Simulation summary

Zr dopant on the interfacial Ti site of the Ti$_5$Si$_3$(10$\bar{1}$1)/Si(001) contact, 1.69 x 10^14 cm^-2 by hybrid DFT (HSE06) (remark: an idealized interface; the same calculation in r2SCAN failed its lab check) => change in n-type Schottky barrier height (doped − undoped) -0.07 eV
C49-TiSi$_2$(010)/Si$_{0.5}$Ge$_{0.5}$(001) interface with Sb substituted for Ge or Si, 0.81 x 10^14 cm^-2 by DFT (r2SCAN) (remark: an idealized interface; this method failed its lab check) => change in n-type Schottky barrier height (doped − undoped) 0.03 eV
Ge(001)/NiGe(010) heterointerface with S atoms occupying Ge sites, 0.78 x 10^14 cm^-2 by DFT (r2SCAN) (remark: the Fermi level reaches a band edge; an idealized interface; this method failed its lab check) => change in n-type Schottky barrier height (doped − undoped) 0.00 eV
P_Si at the C54-TiSi$_2$(311)/Si(111) interface, 1.3 x 10^14 cm^-2 by hybrid DFT (HSE06) (remark: an idealized interface; the same calculation in r2SCAN failed its lab check) => change in n-type Schottky barrier height (doped − undoped) -0.06 eV
In in place of Ge at the interface of NiGe(010) on Ge(001), 1.55×10¹⁴ per cm² by DFT (r2SCAN) (remark: the Fermi level reaches a band edge; an idealized interface; this method failed its lab check) => change in n-type Schottky barrier height (doped − undoped) 0.03 eV
B in place of Si at the interface of C54-TiSi2(311) on Si(111), 1.3×10¹⁴ per cm² by hybrid DFT (HSE06) (remark: another sort of site lies lower; a nearly equal site gives another shift; a lone dopant may differ; an idealized interface; the same calculation in r2SCAN failed its lab check) => change in n-type Schottky barrier height (doped − undoped) 0.14 eV
Si(110)/TiSi(010) heterointerface with Al atoms occupying Si sites, 1.59 x 10^14 cm^-2 by DFT (r2SCAN) (remark: an idealized interface; this method failed its lab check) => change in n-type Schottky barrier height (doped − undoped) 0.14 eV
Si(001)/TiSi(111) heterointerface with Bi atoms occupying Si sites, 0.56 x 10^14 cm^-2 by DFT (r2SCAN) (remark: an idealized interface; this method failed its lab check) => change in n-type Schottky barrier height (doped − undoped) -0.05 eV
Al in place of Ge at the interface of NiGe(001) on Ge(001), 1.03×10¹⁴ per cm² by DFT (r2SCAN) (remark: the Fermi level reaches a band edge; an idealized interface; this method failed its lab check) => change in n-type Schottky barrier height (doped − undoped) 0.00 eV
Si(001)/MoSi$_2$(110) heterointerface with As atoms occupying Si sites, 1.12 x 10^14 cm^-2 by hybrid DFT (HSE06) (remark: an idealized interface; the same calculation in r2SCAN failed its lab check) => change in n-type Schottky barrier height (doped − undoped) -0.02 eV
Mg substituting for Ga at the As-terminated ErAs(001)/GaAs(001) interface, 1.56 x 10^14 cm^-2 by hybrid DFT (HSE06) (remark: the Fermi level reaches a band edge; a coarse k-mesh; an idealized interface; the same calculation in r2SCAN failed its lab check on Si and Ge) => change in n-type Schottky barrier height (doped − undoped) 0.02 eV
TiN(001)/InP(001) interface with Te substituted for P, 1.43 x 10^14 cm^-2 by hybrid DFT (HSE06) (remark: the Fermi level reaches a band edge; a coarse k-mesh; a lone dopant may differ; an idealized interface; the same calculation in r2SCAN failed its lab check on Si and Ge) => change in n-type Schottky barrier height (doped − undoped) 0.31 eV
Si(001)/Ti$_5$Si$_3$(10$\bar{1}$1) heterointerface with C atoms occupying Si sites, 1.69 x 10^14 cm^-2 by hybrid DFT (HSE06) (remark: another sort of site lies lower; a lone dopant may differ; an idealized interface; the same calculation in r2SCAN failed its lab check) => change in n-type Schottky barrier height (doped − undoped) -0.02 eV
Al_Si at the C54-TiSi$_2$(111)/Si(001) interface, 0.56 x 10^14 cm^-2 by DFT (r2SCAN) (remark: an idealized interface; this method failed its lab check) => change in n-type Schottky barrier height (doped − undoped) 0.02 eV
S_Si at the C54-TiSi$_2$(010)/Si(001) interface, 1.35 x 10^14 cm^-2 by DFT (r2SCAN) (remark: an idealized interface; this method failed its lab check) => change in n-type Schottky barrier height (doped − undoped) -0.06 eV
Zr in place of Mo at the interface of Mo(110) on 4H-SiC(0001), 1.22×10¹⁴ per cm² by hybrid DFT (HSE06) (remark: an idealized interface; the same calculation in r2SCAN failed its lab check on Si and Ge) => change in n-type Schottky barrier height (doped − undoped) 0.07 eV
Ge(111)/PdGe(001) heterointerface with P atoms occupying Ge sites, 1.2 x 10^14 cm^-2 by DFT (r2SCAN) (remark: the Fermi level reaches a band edge; an idealized interface; this method failed its lab check) => change in n-type Schottky barrier height (doped − undoped) 0.09 eV
As in place of Si at the interface of ScSi(010) on Si(001), 0.42×10¹⁴ per cm² by DFT (r2SCAN) (remark: the Fermi level reaches a band edge; an idealized interface; this method failed its lab check) => change in n-type Schottky barrier height (doped − undoped) 0.00 eV
Ge(001)/NiGe(212) heterointerface with Se atoms occupying Ge sites, 0.78 x 10^14 cm^-2 by DFT (r2SCAN) (remark: the Fermi level reaches a band edge; an idealized interface; this method failed its lab check) => change in n-type Schottky barrier height (doped − undoped) -0.10 eV
Co substituting for Ni at the NiGe(001)/Ge(001) interface, 1.03 x 10^14 cm^-2 by DFT (r2SCAN) (remark: the Fermi level reaches a band edge; an idealized interface; this method failed its lab check) => change in n-type Schottky barrier height (doped − undoped) 0.00 eV
interstitial O at the NiGe(101)/Ge(111) interface, 1.79 x 10^14 cm^-2 by hybrid DFT (HSE06) (remark: another sort of site lies lower; a coarse k-mesh; an idealized interface; the same calculation in r2SCAN failed its lab check) => change in n-type Schottky barrier height (doped − undoped) 0.09 eV
Si(110)/MoSi$_2$(001) heterointerface with Al atoms occupying Si sites, 1.59 x 10^14 cm^-2 by DFT (r2SCAN) (remark: an idealized interface; this method failed its lab check) => change in n-type Schottky barrier height (doped − undoped) -0.05 eV
B substituting for Ge or Si at the PtSi(110)/Si$_{0.5}$Ge$_{0.5}$(111) interface, 0.63 x 10^14 cm^-2 by DFT (r2SCAN) (remark: the Fermi level reaches a band edge; an idealized interface; this method failed its lab check) => change in n-type Schottky barrier height (doped − undoped) 0.00 eV
As substituting for Si at the type-A CoSi$_2$(111)/Si(111) interface, 0.65 x 10^14 cm^-2 by DFT (r2SCAN) (remark: an idealized interface; this method failed its lab check) => change in n-type Schottky barrier height (doped − undoped) -0.08 eV
P in place of As at the interface of TiN(001) on In0.5Ga0.5As(001), 1.44×10¹⁴ per cm² by hybrid DFT (HSE06) (remark: the Fermi level reaches a band edge; a coarse k-mesh; an idealized interface; the same calculation in r2SCAN failed its lab check on Si and Ge) => change in n-type Schottky barrier height (doped − undoped) 0.01 eV
interstitial H at the MoSi$_2$(001)/Si(110) interface, 1.59 x 10^14 cm^-2 by hybrid DFT (HSE06) (remark: an idealized interface; the same calculation in r2SCAN failed its lab check) => change in n-type Schottky barrier height (doped − undoped) -0.04 eV
substitutional Pt on the Ti site at the C49-TiSi$_2$(021)/Si(110) interface, 1.19 x 10^14 cm^-2 by DFT (r2SCAN) (remark: another sort of site lies lower; a nearly equal site gives another shift; an idealized interface; this method failed its lab check) => change in n-type Schottky barrier height (doped − undoped) -0.04 eV
C in place of As at the interface of ErAs(001) on GaAs(001), ending in As, 0.78×10¹⁴ per cm² by DFT (r2SCAN) (remark: the Fermi level reaches a band edge; an idealized interface; this method failed its lab check on Si and Ge) => change in n-type Schottky barrier height (doped − undoped) 0.01 eV
substitutional Ga on the Si site at the Ti$_3$SiC$_2$(0001)/4H-SiC(0001) interface, 3.05 x 10^14 cm^-2 by hybrid DFT (HSE06) (remark: a lone dopant may differ; an idealized interface; the same calculation in r2SCAN failed its lab check on Si and Ge) => change in n-type Schottky barrier height (doped − undoped) 0.38 eV
La dopant on the interfacial Ti site of the TiSi(010)/Si(110) contact, 1.59 x 10^14 cm^-2 by hybrid DFT (HSE06) (remark: a lone dopant may differ; an idealized interface; the same calculation in r2SCAN failed its lab check) => change in n-type Schottky barrier height (doped − undoped) -0.18 eV
Sn in place of Si at the interface of PtSi(001) on Si(001), 0.84×10¹⁴ per cm² by DFT (r2SCAN) (remark: the Fermi level reaches a band edge; an idealized interface; this method failed its lab check) => change in n-type Schottky barrier height (doped − undoped) -0.01 eV
As_Si at the NiSi(001)/Si(001) interface, 1.12 x 10^14 cm^-2 by DFT (r2SCAN) (remark: an idealized interface; this method failed its lab check) => change in n-type Schottky barrier height (doped − undoped) -0.12 eV